DFT results

Formula & Symmetry & System & Functional & Remark & Result \\
\hline
the reaction Ni(Me-amd)2* → Ni(CH3NC(CH3)NCH2)(Me-amd)* + H* on Ni-terminated δ-Ni2Si(100) (axes b < a < c) & - & Me-amd: N,N'-dimethylacetamidinate & RPBE//rev-vdW-DF2 & - & activation barrier from the adsorbed reactant 0.98 eV; energy of the transition state relative to the gas-phase reactant -0.93 eV \\
Sc3MgRu2 & P4/mmm & - & r2SCAN meta-GGA & not checked against measurements & electron-phonon coupling constant λ 0.238; transport electron-phonon coupling constant λ_tr (along a) 0.231; transport electron-phonon coupling constant λ_tr (along c) 0.231; logarithmic average phonon energy ω_log 18.4 meV \\
clean Ru(0001) surface & - & tetrakis(ethylmethylamido)hafnium adsorbed on a full inhibitor layer of ethanol (bound by EtOH → C2H5O* + ½ H2; 5.7 per nm²), surface cell area 1.57 nm² & transition-state theory on optB88-vdW//r2SCAN+rVV10 & not checked against measurements; with estimated vibrations & log10 of the rate constant of molecular desorption in s⁻¹ (150 °C) 10.6; log10 of the rate constant of molecular desorption in s⁻¹ (250 °C) 12.5 \\
a free-standing (111) film of 6 cation layers cut from cubic (fluorite, Fm-3m) CeO2 & - & bare & PBEsol on r2SCAN+rVV10 geometries & not checked against measurements & surface energy (mean of both faces) 0.83 J/m²; energy relative to the bulk cubic (fluorite, Fm-3m) phase 219.3 meV per cation; magnitude of the difference between its faces' vacuum levels 0.00 eV \\
C15 LuRh2 & Fd-3m & r2SCAN structure & r2SCAN meta-GGA & - & mean Fermi velocity 4.58 ×10⁵ m/s \\
H⁺ release from [Fe(C6H5N3)(H2O)5]³⁺ to form [Fe(C6H5N3)(OH)(H2O)4]²⁺ in aqueous solution & - & ligand, in any protonation state: benzotriazole & LC-ωPBE-D3(BJ)/SMD//B3LYP-D4 with no outer waters and a literature proton hydration energy & the same calculation in ωB97M-V/SMD missed its lab check; the method's mean absolute error on like measurements is 4.1 log units & pKa at 25 °C -6.1 \\
free-standing monolayer 1T-SnS2 with two S vacancies, one in each face and as close as they can be & - & in a periodic sheet of 46 atoms & r2SCAN+rVV10 & - & highest filled level relative to the vacuum -6.17 eV; lowest empty level relative to the vacuum -5.03 eV \\
BO + F⁺ + 2e⁻ channel in the electron ionization of gas-phase BOF & - & - & B2GP-PLYP-D3(BJ)//ωB97X-D3(BJ) & not checked against measurements & thermochemical threshold energy at 0 K 24.23 eV \\
gas-phase dissociative electron attachment e⁻ + Rh(allyl)(CO) → Rh(allyl)⁻ + CO & - & - & r2SCAN-D4//ωB97X-D3(BJ) & not checked against measurements & thermochemical threshold energy at 0 K 1.98 eV \\
B4 zinc oxide & - & La substituting for Zn, q = +1, defect density 1×10²⁰ cm⁻³, without phonon-carrier scattering, orientational average & r2SCAN + T-matrix and Boltzmann transport & this method missed its lab check on dopants that give free carriers; the defect's scattering is probably a little low & lattice thermal conductivity at 300 K (with only the defect's force-constant change) 29.1 W/(m K) \\
amorphous-phase Ga2O3 & - & O atom (bonded to 3 Ga; 3.96 Å from the defect) at interstitial H (charge +1; as a hydroxyl; nearest metals Ga at 2.4 Å, Ga at 2.5 Å, Ga at 3.0 Å, Ga at 3.3 Å and Ga at 3.4 Å) & LAK on r2SCAN geometries & such values missed their lab check; a learned potential made the glass & quadrupole coupling C_Q of ¹⁷O 5.30 MHz \\
the gas-phase dissociative ionization e⁻ + IrF(NH2) → IrF⁺ + NH2 + 2 e⁻ & - & - & PBE0-D3(BJ)//ωB97X-D3(BJ) & not checked against measurements; a ground state's spin is unsure & thermochemical threshold energy at 0 K 13.07 eV \\
Si(100)-(2×1), with one Cl on each dimer atom & - & etch step (*Ge)(*Si)(*SiCl)SiCl + Cl2(g) → (*Ge)(*Si)SiCl2 + *SiCl2 (Cl2 breaking the Si-Si dimer bond; Ge in place of one of the site's Si neighbours), 1.18 nm² cell & r2SCAN+rVV10 & - & length of the new Si-Cl bond in the product (shorter of two) 2.11 Å; length of the new Si-Cl bond in the product (longer of two) 2.12 Å \\
ZrO2(-111) (monoclinic, hydroxylated, bridging OH at 4.5 nm⁻²) & - & N atom (in C9H24HfN3; bonded to 2 C and Hf, and to Zr of the surface; one of 2 alike) of the adsorbed product of the step O-H* + Hf(NEtMe)4 → O-Hf(NEtMe)3* + HNEtMe, at a coverage of 0.75/nm² & HSE06 ΔSCF on r2SCAN+rVV10 geometries & not checked against measurements; the product may have lower forms & core-level N 1s binding-energy shift (relative to N bonded to 2 C and Hf in gaseous Hf(NEtMe)4) -0.21 eV \\
the gas-phase abstraction TaCl5 + H → TaCl4 + HCl & - & - & ωB97M-V//ωB97X-D3(BJ) & this method missed its lab check on transition metals' reaction enthalpies; strong spin-orbit coupling is left out & reaction enthalpy at 298 K -89.8 kJ/mol; Gibbs energy of reaction at 100 °C and 1 bar -110.8 kJ/mol; Gibbs energy of reaction at 200 °C and 1 bar -115.9 kJ/mol; Gibbs energy of reaction at 300 °C and 1 bar -120.7 kJ/mol; Gibbs energy of reaction at 400 °C and 1 bar -125.2 kJ/mol \\
O(2×1)/Mo(110) with threefold-hollow adsorption at θ_O = 0.5 & - & C atom (bonded to O and Ru, and to 3 Mo of the surface) of intact adsorbed tricarbonyl(1,3-cyclohexadiene)ruthenium, at a coverage of 0.89/nm² & r2SCAN ΔSCF on r2SCAN+rVV10 geometries & its lab check passed, but had no case like this; at best metastable, as a reacted form is lower & core-level C 1s binding energy (from the Fermi level, calibrated to one measured line) 284.74 eV \\